Gd4NiHf2O12 in P1; r2SCAN meta-GGA (remark: the magnetic order is undecided); magnetization M 0.11 μ_B/atom
cubic Co1 Rh2 Zn1(110) surface in Fm$\bar{3}$m, slab: large; RPBE; DFT-RPBE adsorption energy E$_{ads}$ of O 0.50 eV
tetragonal Cu2 K1 P1 S4 in I$\bar{4}$2m; HSE06+D3; calculated electronic band gap 2.36 eV
Ca5Pt3 in I4/mcm, (001) surface; r2SCAN meta-GGA; specific surface energy 0.62 J/m^2
eulytite (bismuth orthosilicate), F$_\text{O}$ center; the study of a defect in HSE06 (with r2SCAN's lattice and size correction); HSE06 dopant donor ionization energy E$_{C}$ − E$_{D}$ 1.43 eV; acceptor transition level of the defect above the valence band maximum (HSE06) 3.96 eV; deepest defect energy level above the VBM or below the CBM, whichever is closer (DFT-HSE06) 1.43 eV
alpha-YPS(010) surface in P$\bar{1}$; r2SCAN meta-GGA; specific surface energy 0.97 J/m^2
monoclinic Mo1 O40 Po1 Ta7 V7 in Cm; r2SCANh; volume 16.6 Å3/atom
PbHf3O8 in P2, (11-1) surface; r2SCAN meta-GGA; specific surface energy 1.40 J/m^2
Co4Al3Ge in Im-3m, (110) surface, slab: large; r2SCAN meta-GGA; chlorine adsorption energy calculated with the r²SCAN functional -1.43 eV; E$_{ads}$ of OH (r2SCAN) -0.93 eV; r²SCAN adsorption energy difference ΔE_Cl − ΔE_OH -0.50 eV
trigonal Co2 Ga1 Ge2 in P$\bar{3}$m1; DFT (PBEsol); ρ$_{calc}$ 8.28 g cm⁻³; energy above the convex hull of competing phases 13 meV per atom; Fermi-level density of states 0.31 per eV per atom
Ti2FeH2 in I4/mmm; r2SCAN meta-GGA; volume 9.8 Å3/atom
rhombohedral Cd1 In1 Sb1 Te1 in R3m; HSE06+D3; volume 33.5 Å3/atom